Simulation summary

Within r²SCAN+rVV10, a substrate-free ZrO$_{2}$ film with a thickness of 4 cation layers, cut parallel to the (010) plane of the polar Pca21 crystal (c-axis polarization, substitution of 2 F for one O on both sides of the slab (2 per side, cell area 27 Å²)) (remark: not checked against measurements; it may have no barrier to the lower form; only metastable) is found to have an average net cation charge from Bader analysis in cation layer 1, counted from the termination with the higher vacuum level of 2.75 e, an average net cation charge from Bader analysis in cation layer 2, counted from the termination with the higher vacuum level of 2.68 e, an average net cation charge from Bader analysis in cation layer 3, counted from the termination with the higher vacuum level of 2.69 e and an average net cation charge from Bader analysis in cation layer 4, counted from the termination with the higher vacuum level of 2.78 e.
Within r²SCAN+rVV10, a free-standing (011) film of 12 cation layers cut from polar orthorhombic (Pca21) HfO2 (polar axis c, with 3 H2O taken up on each face and 1 × (H⁺ taken off on the positive face and H⁺ added on the negative face) per 37 Å² cell) (remark: not checked against measurements) is found to have a cation Bader charge averaged over cation layer 1 (layer 1 at the positive polar face) of 2.66 e, a cation Bader charge averaged over cation layer 2 (layer 1 at the positive polar face) of 2.67 e, a cation Bader charge averaged over cation layer 3 (layer 1 at the positive polar face) of 2.66 e, a cation Bader charge averaged over cation layer 4 (layer 1 at the positive polar face) of 2.66 e, a cation Bader charge averaged over cation layer 5 (layer 1 at the positive polar face) of 2.66 e and a cation Bader charge averaged over cation layer 6 (layer 1 at the positive polar face) of 2.66 e.